DFT results

## Sr2Pt6BSb (R-3m), C_{B}, 1 out of 4
PBEsol results
remark: doubtful
average DOS within approximately ±0.4 eV of the Fermi level: 0.320 states/eV per atom

## Nb12Ga6B5C (P-31m)
revTPSS results
average DOS within approximately ±0.4 eV of the Fermi level: 0.323 states/eV per atom

## Ta10Ge7 (P-31m), Sn_{Ge} (6-fold site), 1 out of 14
HSE06 results
average DOS within approximately ±0.4 eV of the Fermi level: 0.392 states/eV per atom

## WFePd6 (P4/mmm), neutral Pd vacancy (next to 4 Fe and 8 Pd), 32-atom cell
vdW-DF2 results
average DOS within approximately ±0.4 eV of the Fermi level: 0.852 states/eV per atom
spin polarization P close to the Fermi level: -37.88 %
total spin magnetic moment of the cell: 15.98 μ_B
largest on-site spin moment: 3.121 μ_B

## NbRhCu4 (F-43m), neutral Nb_{Rh}, 24 atoms per supercell
r2SCAN results
average DOS within approximately ±0.4 eV of the Fermi level: 0.654 states/eV per atom

## YSc2Rh3 (P4/mmm)
r2SCAN+SOC results
average DOS within approximately ±0.4 eV of the Fermi level: 0.415 states/eV per atom

## Fe3Pt (Pm-3n)
BLYP results
average DOS within approximately ±0.4 eV of the Fermi level: 0.799 states/eV per atom
spin polarization P close to the Fermi level: -59.33 %
largest on-site spin moment: 2.774 μ_B
experiment: Fe3Pt (ordered fcc, Pm-3m): ordered moment 2.7 μB (for Fe)

## Mg2Au9 (C2/m)
HSE06 results
average DOS within approximately ±0.4 eV of the Fermi level: 0.217 states/eV per atom

## kotulskite (PdTe) (P63/mmc), Se substituting for Pd, 1 in 16
PBEsol results
average DOS within approximately ±0.4 eV of the Fermi level: 0.518 states/eV per atom

## Sc6Zn6Sn2Si (C2/m)
SCAN results
average DOS within approximately ±0.4 eV of the Fermi level: 0.647 states/eV per atom

## NpFe4Al8 (I4/mmm)
r2SCAN results
average DOS within approximately ±0.4 eV of the Fermi level: 0.591 states/eV per atom
spin polarization P close to the Fermi level: -17.27 %
largest on-site spin moment: 3.356 μ_B

## CrB-type NbB
AM05 results
average DOS within approximately ±0.4 eV of the Fermi level: 0.249 states/eV per atom